Calculated properties

[DFT (r2SCAN)] cubic AcBO3 (Pm-3m, No. 221): volumetric mass density = 9.32 g/cm^3, energy above the lowest-energy combination of other phases = 1110 meV/atom, atomization energy per atom = 5.90 eV/atom